Calculations on rhombohedral K3Y3MnS8 (No. 166) with r2SCAN+rVV10 shifted to the HSE06 gap yield a refractive index extrapolated to infinite wavelength of 2.37, an ε$_∞$ of 5.61, a refractive index at 589 nm of 2.32, a Δn (long-wavelength limit) of 0.238, a Δn at 589 nm of 0.167 and an E$_{onset}$ (direct absorption, α = 1/μm) of 1.58 eV.